DFT results

formula; symmetry; system; method; remark; result
Eu(OH)Br2; Pmmn; -; DFT (r2SCAN); -; calculated band gap 0.00 eV
La₃W₂N₆; I4/mmm; -; DFT (r2SCAN); -; "density 8.99 g/cm³; cohesive energy 6.44 eV/atom; states at Fermi level 0.36 per eV per atom"
CdFe3S4; P-43m; -; DFT (r2SCAN); the magnetic order is undecided; "largest atomic moment 3.26 μB; magnetisation 0.00 T"
LaBeO; Cmcm; -; vdW-DF3-opt2; -; magnetic moment 0.00 μB/atom
La₂Rh₃Ir₂B₄; Fmmm; -; DFT (r2SCAN); -; formation energy -0.80 eV/atom
zircon-type gadolinium vanadate; -; element: Li; DFT (r2SCAN); -; "largest strain on filling it with Li 2.1 %; mean voltage of filling it with Li 1.32 V; capacity on filling it with Li 96 mAh/g"
RbMoRe2As3; P21/m; -; PBEsol, Reuss's bound at 300 K; -; Reuss bulk modulus at 300 K by PBEsol 16.7 GPa
AgTe; Pmmn; -; DFT (r2SCAN); -; magnetic moment 0.00 μB/atom